Calculated properties

[HISS] Ge-for-Ga substitution at a Ga dangling bond with three N back-bonds near the interface of Si3N4 on polar GaN surfaces, distance from interface 1 0.6 Å, within GaN, (0001) Ga-face in contact with Si3N4 (remark: one site in one model; the same calculation in HSE06 missed its lab check): +2/+1 CTL relative to the GaN VBM = 1.38 eV, +1/0 CTL relative to the GaN VBM = 1.87 eV
[TASK] missing O atom near the interface of an Al2O3 film on GaN(0001), a-Al2O3/GaN(000-1) N-face, interface 2, 1.1 Å into the a-Al2O3 (remark: one site in one model; the defect moves or rebonds away from this site; the same calculation in HSE06 missed its lab check): +1/0 CTL relative to the GaN VBM = 0.64 eV
[HISS] gallium vacancy in the vicinity of the interface between a pseudomorphic Al0.25Ga0.75N layer and GaN(0001), distance 4.2 Å into the Al0.25Ga0.75N from interface 1, Ga-face GaN(0001) against Al0.25Ga0.75N, site coordinated by 4 N (remark: one site in one model; a metastable level in HSE06; the defect moves or rebonds away from this site; not converged with the cell's size; the same calculation in HSE06 missed its lab check): +3/+2 CTL relative to the GaN VBM = 1.39 eV
[hybrid DFT (HSE06)] interstitial H atom near the interface of Al0.5Ga0.5N strained in-plane to GaN(0001), in GaN, 5.1 Å from interface 2 on its N face (000-1) facing Al0.5Ga0.5N, relaxed with 1 N bond(s) at charge +1 and 3 Ga bond(s) at charge -1 (remark: one site in one model; one charge is only metastable; its depth differs with its charge; this method missed its lab check): +1/0 CTL relative to the GaN VBM = 3.84 eV, trap level (+1/0) below EC of GaN = -0.63 eV, +1/0 CTL relative to the Al0.5Ga0.5N VBM = 4.08 eV, trap level (+1/0) below EC of Al0.5Ga0.5N = 0.07 eV
[HISS] OH-treated Ga dangling bond (N3 back-bonded) near the SiO2/GaN interface on the polar faces, distance from interface 1 0.6 Å, within GaN, (0001) Ga-face in contact with SiO2 (remark: one site in one model; a metastable level in HSE06; a lower structure may be missing; the passivant also bonds to other atoms; the same calculation in HSE06 missed its lab check): +1/0 CTL relative to the GaN VBM = 0.49 eV
[TASK] an O vacancy with added H near the interface of HfO2 on GaN(0001), 0.8 Å into the amorphous HfO2 from interface 1, the Ga face, (0001), of GaN against HfO2 (remark: one site in one model; a metastable level in HSE06; includes a wider rearrangement of the stack; the same calculation in HSE06 missed its lab check): 0/-1 CTL relative to the GaN VBM = 2.26 eV
[HISS] interstitial oxygen close to the interface between Al2SiO5 and GaN(0001), 0.0 Å into the amorphous Al2SiO5 from interface 2, the N face, (000-1), of GaN against Al2SiO5, bonded to 1 Al + 3 Ga at charge +2, bonded to 1 Ga + 2 Si at charge -2 (remark: one site in one model; a metastable level in HSE06; the same calculation in HSE06 missed its lab check): 0/-1 CTL relative to the GaN VBM = 3.33 eV, -1/-2 CTL relative to the GaN VBM = 2.64 eV